Simulation summary

With PBEsol, we obtain for Fe2CoNi (space group Pmmm) (-0.5% uniaxial strain along [010]) a magnetization M of 1.79 μB/atom.
Calculations on a 2D sheet of CaSn3O4 (+3% biaxial strain in its plane) with r2SCAN (remark: doubtful) yield a conduction band minimum below the vacuum level of 2.87 eV.
Calculations on ZrSn2S3Se3 (space group P3m1) (on the lattice of TiSn2S3Se3) with HSE06 (remark: doubtful: the step to a band edge, which was taken from another method's bands, may not hold here) yield a calculated min. direct gap of 1.623 eV.
Experiment gives Li2WO4 (hexagonal, R-3) a formation enthalpy of -1603.7 kJ/mol (298 K). Calculations on lithium tungstate (space group Fd-3m) with PBEsol (remark: doubtful: it includes the strain energy of another functional's geometry) yield an enthalpy of formation of -2.27 eV/atom.
With PBE, we obtain for AlBN2 (space group R3m) (+2% biaxial strain in the (0001) plane) (remark: without LO-TO splitting) a highest-frequency Γ mode without LO–TO splitting of 1003 cm^-1.
With PBEsol, we obtain for NiCu3 (space group R-3m) (-1% biaxial strain in the (0001) plane) an out-of-plane strain normal to (0001) of 0.711 %.
Calculations on BaMoP2O8 (space group C2/m) with LAK yield a magnetization M of 0.17 μB/atom.
With revPBE, we obtain for RbCaI3 (space group Pnma) a reciprocal of the direction-averaged inverse hole effective mass of 0.776 m_e.
Calculations on SrPb3 (space group Pm-3m) with SevenNet-0 (machine-learned potential) (remark: without LO-TO splitting) yield a highest-frequency Γ mode without LO–TO splitting of 82 cm^-1.
With PBEsol, we obtain for TiTaC2 (space group P2/m) (-1.5% uniaxial strain along [001]) an average DOS within approximately ±0.4 eV of the Fermi level of 0.284 states/eV per atom, a strain energy per atom of 3.685 meV per atom and a uniaxial stress (+ tensile, − compressive) of -7.345 GPa.
With LDA, we obtain for SnSi3 (space group P3m1) (+0.8% uniaxial strain along [11-20]) a mean atomic volume of 23.0 Å³ per atom.
With PBE, we obtain for Ba2RuSnO6 (space group P4/mmm) (+1% uniaxial strain along [100]) a mean atomic volume of 14.0 Å³ per atom.
Calculations on In8NAs4Sb3 (space group P3m1) with PET-OMat-S (machine-learned potential) yield a mean atomic volume of 30.4 Å³ per atom.
With PBEsol+D3(BJ), we obtain for HgZn3S2Se2 (space group Pmm2) a lowest zone-centre optic mode frequency (negative when imaginary) of 19.14 cm^-1.
Calculations on InGaSeTe (space group R3m) (+1.5% biaxial strain in the (0001) plane) with HSE06@PBE yield a calculated min. direct gap of 0.276 eV.
With PET-OMat-S (machine-learned potential), we obtain for WVN2 (space group Imm2) a bulk elastic modulus of 365 GPa.